Simulation summary

## cubic Ca3GaO (calcium gallium oxide) (Pm-3m)
HSEsol results
density of states within about 0.2 eV of the Fermi energy: 0.535 states/eV per atom

## orthorhombic ordered KNa0.5Li0.5ZnSe2 (C222), on the lattice of K2NaLiZn2Te4
DFT (PBEsol) results
remark: without LO-TO splitting
top zone-centre optical mode: 350 1/cm

## orthorhombic ordered Mg0.5Zn0.5O (Pmmn), +0.75% biaxial strain in the (100) plane
B1WC results
calculated bandgap: 3.85 eV
experiment: Mg0.5Zn0.5O (alloy): band gap = 4.5 eV (film, metastable solid solution)

## orthorhombic V5Si (vanadium silicide) (Cmmm)
DFT (r2SCAN) results
maximum first-shell bond length around vanadium: 3.123 Å